Simulation summary

Q: What does r²SCAN give for Al-site Cl at the symmetric tilt grain boundary with (101) boundary plane and [010] tilt axis in θ-CuAl2 (one solute atom per 0.92 nm²) (remark: not checked against measurements; a lower structure of the clean boundary exists; the solute relaxes over 1 Å off that site)?
A: The segregation energy from a substitutional site in bulk CuAl2 (negative if bound) (most stable site) is -1.12 eV.